Simulation summary

adlayer of PtCp on Pt(111), 1.29 nm² cell by rev-vdW-DF2 (remark: lies above a mixture of thinner and denser layers in rev-vdW-DF2) → work function at a coverage of 1.6 per nm² 4.11 eV, adsorbate Bader charge, averaged over the adlayer, at 1.6 adsorbates/nm² 0.28 e, work function at a coverage of 2.3 per nm² 4.13 eV, adsorbate Bader charge, averaged over the adlayer, at 2.3 adsorbates/nm² 0.02 e, work function at a coverage of 3.9 per nm² 3.96 eV, adsorbate Bader charge, averaged over the adlayer, at 3.9 adsorbates/nm² 0.03 e
acetylacetonate (acac) adlayer on Al/Ni-terminated NiAl(110), 1.64 nm² cell, acac: acetylacetonate by rev-vdW-DF2 (remark: the surface itself rearranges; at best metastable in rev-vdW-DF2; may be far too high, as forms that rebuild the surface were set aside) → work function at a coverage of 4.9 per nm² 3.52 eV, adsorbate Bader charge, averaged over the adlayer, at 4.9 adsorbates/nm² -1.11 e
pseudomorphic Ru on Os(0001), 1 monolayer by r2SCAN+rVV10 → work function Φ 5.03 eV, shortest distance between the first layer and substrate Os atoms 2.59 Å, q_Bader per atom (first layer) -0.05 e, surface-layer spin moment per atom, magnitude, from Hirshfeld analysis 0.00 μB, d-band center of the topmost atomic layer (E_F = 0) -1.64 eV
Mo (No. 229), free-standing [111] NW (diameter 0.6 nm), 5 atoms per repeat by DFT-r2SCAN (remark: this method missed its lab check on elements' work functions) → work function 4.12 eV
Sc/Si-terminated ScSi(010) surface with a layer of adsorbed NH (lattice parameters c < a < b), 1.16 nm² cell by rev-vdW-DF2 (remark: the surface itself rearranges) → work function at a coverage of 8.6 per nm² 2.76 eV, adsorbate Bader charge, averaged over the adlayer, at 8.6 adsorbates/nm² -1.35 e, work function at a coverage of 10.3 per nm² 2.85 eV, adsorbate Bader charge, averaged over the adlayer, at 10.3 adsorbates/nm² -1.34 e
Cu-Al compound CuAl2 (No. 140), freestanding 0.99 nm (110) film, 9 atomic layers, both faces Al-terminated and cut 1.35 Å above the next Al layer, with 4.9 N atoms/nm² adsorbed in an ordered layer on the top face by PBEsol on rescaled r2SCAN geometries (remark: this method missed its lab check on elements' work functions) → electron work function W, mean of the top and bottom sides 4.43 eV
Cu (111), bare, full inhibitor layer of pivalic acid (bound by tBuCOOH → C5H9O2* + ½ H2), 1.48 nm² cell, 3.4 molecules per nm² by r2SCAN+rVV10 → work function Φ 4.08 eV
AlF/Ru(0001), 1.02 nm² cell by rev-vdW-DF2 (remark: at best metastable in rev-vdW-DF2; lies above a mixture of thinner and denser layers in rev-vdW-DF2) → work function at a coverage of 12.8 per nm² 5.21 eV
Ta (No. 229), free-standing [111] NW (diameter 1.24 nm), 19 atoms per repeat by RPBE on rescaled r2SCAN geometries (remark: this method missed its lab check on elements' work functions) → work function 4.05 eV
titanium nitride (TiN) (No. 225), free-standing [100] NW (diameter 0.48 nm), 8 atoms per repeat, as Ti4N4 by DFT-r2SCAN (remark: this method missed its lab check on elements' work functions) → work function 2.59 eV
O adsorbed on clean Al(111), coverage 29.0 nm⁻², 0.83 nm² cell by r2SCAN+rVV10 (remark: a rebuilt layer, which a real surface needn't reach; this method missed its lab check on level shifts) → work function Φ 2.82 eV, work-function difference, modified minus unmodified surface -1.36 eV
initially bare cubic TaN(100), after replacing 5.2 N per nm² by 3 Cl each, 0.77 nm² cell by RPBE//r2SCAN+rVV10 (remark: a rebuilt layer, which a real surface needn't reach; r2SCAN+rVV10's magnetism here may be an artefact; the slab may be too thin; the starting surface has a lower form) → work function Φ 4.07 eV, work-function difference, modified minus unmodified surface 1.12 eV
adlayer of iPr-dad on Al/Co-terminated CoAl(110), 1.6 nm² cell, iPr-dad: 1,4-diisopropyl-1,4-diazabutadiene by rev-vdW-DF2 → work function at a coverage of 0.6 per nm² 4.22 eV, adsorbate Bader charge, averaged over the adlayer, at 0.6 adsorbates/nm² -1.65 e, work function at a coverage of 1.3 per nm² 3.76 eV, adsorbate Bader charge, averaged over the adlayer, at 1.3 adsorbates/nm² -1.68 e, work function at a coverage of 1.9 per nm² 3.34 eV, adsorbate Bader charge, averaged over the adlayer, at 1.9 adsorbates/nm² -1.75 e
Br adsorbed on clean Ir(111), coverage 5.2 nm⁻², 0.76 nm² cell by r2SCAN+rVV10 (remark: this method missed its lab check on level shifts) → work function Φ 4.54 eV, work-function difference, modified minus unmodified surface -1.11 eV
Al-Sc compound Al3Sc (No. 221), freestanding 0.71 nm (111) film, 3 atomic layers, with 3.5 O atoms/nm² adsorbed in an ordered layer on the top face by RPBE on rescaled r2SCAN geometries (remark: this method missed its lab check on elements' work functions) → electron work function W, mean of the top and bottom sides 4.13 eV
epitaxial V strained to the in-plane lattice of Pt(100), 2 monolayers by r2SCAN+rVV10 → work function Φ 3.52 eV, shortest distance between the first layer and substrate Pt atoms 2.63 Å, surface-layer spin moment per atom, magnitude, from Hirshfeld analysis 2.46 μB, d-band center of the topmost atomic layer (E_F = 0) 0.68 eV
initially bare NiSi(010), in the setting Pnma, whose b is the shortest axis, after adsorbing 10.6 H per nm², 1.13 nm² cell by r2SCAN+rVV10 (remark: a rebuilt layer, which a real surface needn't reach; the starting surface has a lower form) → work function Φ 4.82 eV, work-function difference, modified minus unmodified surface 0.04 eV
single Y atom on freestanding pristine monolayer TiS2 in the 1T phase, where it lands, in a periodic sheet of 48 atoms by r2SCAN+rVV10 → Φ (atom side) 4.16 eV
one Ga atom on free-standing monolayer 1H-TaS2 with one S vacancy in the upper face, where it lands from above, in a periodic sheet of 47 atoms by rev-vdW-DF2 → Φ (atom side) 5.36 eV
titanium silicide (TiSi2) (No. 70), freestanding 1.07 nm (001) film, with a the shortest axis and c the longest, 5 atomic layers, with 5.1 F atoms/nm² adsorbed in an ordered layer on the top face by PBEsol on rescaled r2SCAN geometries (remark: this method missed its lab check on elements' work functions) → electron work function W, mean of the top and bottom sides 4.71 eV
adlayer of OH on Si-terminated PtSi(011) (axes b < a < c), 1.58 nm² cell by rev-vdW-DF2 (remark: the surface itself rearranges; lies above a mixture of thinner and denser layers in rev-vdW-DF2; may be far too high, as forms that rebuild the surface were set aside) → work function at a coverage of 10.8 per nm² 4.49 eV, adsorbate Bader charge, averaged over the adlayer, at 10.8 adsorbates/nm² -0.79 e, work function at a coverage of 12.0 per nm² 5.03 eV, adsorbate Bader charge, averaged over the adlayer, at 12.0 adsorbates/nm² -0.77 e
epitaxial Pd strained to the in-plane lattice of Ti(0001), 3 monolayers by r2SCAN+rVV10 (remark: the slab's magnetism may be an artefact) → work function Φ 5.11 eV, shortest distance between the first layer and substrate Ti atoms 2.62 Å, surface-layer spin moment per atom, magnitude, from Hirshfeld analysis 0.32 μB, d-band center of the topmost atomic layer (E_F = 0) -1.56 eV
one Rh atom on suspended graphene with a C mono-vacancy under 2% tensile biaxial strain, where it lands, in a periodic sheet of 71 atoms by r2SCAN+rVV10 → Φ (atom side) 4.12 eV
molybdenum phosphide (MoP) (No. 187), freestanding 0.65 nm (11-20) film, 4 atomic layers by RPBE on rescaled r2SCAN geometries (remark: this method missed its lab check on elements' work functions) → work function 4.42 eV